Simulation summary

| compound | case | method | remark | in-plane surface stress τ in the direction of the 7.86 Å cell vector (positive in tension) [N/m] | surface stress component perpendicular to the 7.86 Å axis (positive in tension) [N/m] | abs. shear surface stress (along the 7.86 Å cell axis) [N/m] |
|---|---|---|---|---|---|---|
| unsupported (01-11) film of hexagonal (P-3m1) La2O3, 6 cation layers thick | N-substituted ending, 1 replacements of 3 O by 2 N per face per 55 Å² cell, 2×1, hkl relative to a 3.9 Å × 3.9 Å × 6.1 Å cell | r2SCAN+rVV10 | not checked against measurements | 2.05 | -0.31 | 0.14 |